DFT results

Task: estimate the r2SCAN meta-GGA result for tetragonal ordered Cs0.5Li0.5I in P4/nmm.
Answer: ΔHf -1.7 eV per atom